Computed values

Crystal	Symmetry	Case	Theory	Remark	Result
Cd0.875V0.125S	P63mc, #186	random alloy	r2SCAN+rVV10	-	mixing energy 21.4 meV atom⁻¹; enthalpic interaction parameter 0.391 eV per shared site; spin magnetisation per atom 0.19 μ_B/atom; ρ_calc 4.63 g/cm^3; unit-cell volume increase over the Vegard value 0.5 %
monoclinic ZrO2	P21/c	Ga on Zr's site next to interstitial F	PBE0	the host may rearrange around F_i(0); F_i can rearrange into a lower defect	association energy (Ga_Zr^{0} + F_i^{0} -> (Ga_Zr–F_i)^{0}, positive means attraction) 2.22 eV
cinnabar-type HgSe	-	selenium vacancy (V_Se), at the allowed chemical potentials that minimize its formation energy	r2SCAN+rVV10 with HSE06 band edges	further charges may be stable	formation energy at the VBM for charge state +2 -0.23 eV; formation energy at the VBM for charge state +1 0.94 eV; formation energy at the VBM for charge state 0 0.81 eV
CuMg2InS4	I-42m	(110) surface, ending in S over 2 Mg, from the bulk band edges	r2SCAN	-	electron affinity χ 3.84 eV